Computed values

A Ga-for-Ti substitution in ordered Zr0.5Ti0.5Se2 (space group P2/m, monoclinic) (sublattice concentration 1/4) was studied in optB86b-vdW (remark: doubtful: it includes the strain energy of another functional's geometry), where its substitutional energy equals 2.94 eV.
A Si-for-Al substitution in ordered In0.5Al0.5O (space group R-3m, rhombohedral) (sublattice concentration 1/7) was studied in revTPSS (remark: doubtful: it includes the strain energy of another functional's geometry), where its substitutional energy equals 1.16 eV.
A Pd-for-Pt substitution (next to 4 Mo and 8 W) in ordered W1.5Mo1.5Pt (space group P4mm, tetragonal) (sublattice concentration 1/8) was studied in DFT-r2SCAN, where its substitutional energy equals 0.92 eV.
A Ba-for-Cs substitution in Cd2CaCs2Te4 (space group P-1, triclinic) (sublattice concentration 1/8) was studied in DFT-r2SCAN, where its substitutional energy equals 0.14 eV.
A La-for-Ba substitution in InAu2Ba (space group R-3m, rhombohedral) (sublattice concentration 1/8) was studied in optB88-vdW (remark: doubtful: it includes the strain energy of another functional's geometry), where its substitutional energy equals 0.23 eV.
An Al-for-Pt substitution in PtTe (space group R-3m, rhombohedral) (sublattice concentration 1/14) was studied in MS-PBEl (remark: doubtful: it includes the strain energy of another functional's geometry), where its substitutional energy equals 0.40 eV.
An Au-for-Cd substitution in CdAs2 (space group I4_122, tetragonal) (sublattice concentration 1/8) was studied in DFT-r2SCAN, where its substitutional energy equals 1.14 eV.
A Sr-for-vanadium substitution in D022 Al3V (space group I4/mmm, tetragonal) (sublattice concentration 1/9) was studied in r2SCAN+SOC (remark: doubtful: it includes the strain energy of another functional's geometry), where its substitutional energy equals 4.22 eV.
A Pb-for-In substitution (site 2 of 2) in In2Sc2Y3N7 (space group Imm2, orthorhombic) (sublattice concentration 1/4) was studied in DFT-PBEsol, where its substitutional energy equals 2.20 eV.
Within r2SCAN+SOC, S substituting for N in In5N2As3 (space group Cm) (1 in 6) (remark: doubtful: it includes the strain energy of another functional's geometry) is found to have a substitutional energy of -1.71 eV.
Within SCAN+rVV10, a Pt-for-In substitution in ZB InAs (sublattice concentration 1/16) (remark: doubtful: it includes the strain energy of another functional's geometry) is found to have a substitutional energy of 1.43 eV.
A K-for-Mo substitution in AlB2-type MoB2 (sublattice concentration 1/8) was studied in MACE-MPA-0 (machine-learned potential), where its substitutional energy equals 4.49 eV.